DFT results

Crystal	Symmetry	Theory	E_f [eV per atom]
Hf3Mn2Pt	P4/mmm	r²SCAN	-0.4
Nb-Co-Au compound NbCoAu	Cmcm, orthorhombic	r²SCAN	-0.1
rubidium lead neptunium bromide (Rb₂PbNpBr₈)	P2/m, monoclinic	r2SCAN+U	-1.6
strontium magnesium germanide (SrMg₃Ge₂)	C2/m, monoclinic	r²SCAN	-0.4
lanthanum protactinium plutonium nitride (La₂PaPuN₆)	P2₁/c, monoclinic	r²SCAN	-1.5
Y2Ni7	R-3m	r²SCAN	-0.3
RbAs4O6F	P6/mmm	r2SCAN+rVV10	-1.5
TlMnZrS3	Cmcm	r²SCAN	-1.3
niobium molybdenum selenide (Nb₂MoSe₆)	C2/m, monoclinic	r2SCAN+rVV10	-0.8
Ba5Pt2AlO11	Pnma	r²SCAN	-2.3
MgO₆Se₂Tl₂	R3̄m, rhombohedral	r²SCAN	-1.3
scandium iridium germanide (Sc₃IrGe₃)	Cmcm, orthorhombic	r²SCAN	-0.9
Sr-Sc-Pd-Al compound SrScPd₂Al	I4̄m2, tetragonal	r²SCAN	-0.7
rubidium thallium protactinium iodide (Rb₂TlPaI₈)	P1̄, triclinic	r2SCAN+rVV10	-1.2
lanthanum tin bismuth selenide (La₄SnBi₂Se)	P2/m, monoclinic	r2SCAN+rVV10	-1.4
Ca2NiPd4Ge3	P-4m2	r²SCAN	-0.6
magnesium manganese fluoride (MgMn₂F₆)	R3̄, rhombohedral	r2SCAN+U	-3.2
Bi₆Cl₃FO₇	Pnma, orthorhombic	r²SCAN	-1.5
manganese phosphide (Mn₁₂P₇)	P6̄, hexagonal	r²SCAN	-0.5
Hf-Nb compound HfNb₅	Cmmm, orthorhombic	r²SCAN	0.0
Ta-V-Mo compound Ta₃VMo	C2/m, monoclinic	r²SCAN	-0.1
rubidium gold fluoride (Rb₂AuF)	Pnma, orthorhombic	r2SCAN+rVV10	-1.5
FNbO₂	P2₁2₁2₁, orthorhombic	r²SCAN	-3.1
Ca2BN	C2/m	r2SCAN+rVV10	-0.8
Mg-Co compound Mg₂Co₃	C2/m, monoclinic	r²SCAN	0.0
Sc-Mg-Pd compound ScMg₂Pd₅	I4/mmm, tetragonal	r²SCAN	-0.8
As₄Ca₃Co₃O₁₆	P2₁/c, monoclinic	r2SCAN+U	-2.0
C₇H₁₄ClN₁₀O₆Sm	P1̄, triclinic	r2SCAN+rVV10	-0.6
N₂OTi₂	P1, triclinic	r²SCAN	-2.1
Mg-Cu-Zn compound Mg₈CuZn₄	I4/m, tetragonal	r²SCAN	0.0
La₄SbSiTe₂	P2/m, monoclinic	r2SCAN+rVV10	-1.6
Ca-Ag-Zn compound Ca₆AgZn	I4/mmm, tetragonal	r²SCAN	-0.1